Formula & Space group & Case & Functional & Result \\
\hline
CsBH$_4$ & - & (001) slab, thickness t ≈ 14 Å (ordered-cell indices) & DFT-PBEsol & length of lattice vector a 5.099 Å; thickness excluding van der Waals radii 12.21 Å \\
MgFe$_2$Pd$_9$ & P4/mmm & Fe-site Cr (CrFe), on 1 of 8 sublattice sites & DFT-r2SCAN & electronic density of states near the Fermi level (within about 0.4 eV) 0.722 states/eV per atom; spin polarization around the Fermi energy -20.96 %; net magnetic moment of the simulation cell (spin only) 35.95 Bohr magnetons; largest on-site spin moment 3.473 Bohr magnetons \\
InBiS$_2$ & P2$_1$/m & (100) face, 12.5 Å slab & DFT-PBEsol & specific surface energy 0.25 J/m² \\
Pd$_3$NiSe$_8$ & C2/m & two-dimensional crystal, 2-layer & DFT-r2SCAN & E$_{vac}$ − E$_F$ 5.15 eV \\